DFT results

PET-OMAD-S (machine-learned potential) run on HfTi3C2N2 (I4/mmm, No. 139) finished: bulk modulus = 255 GPa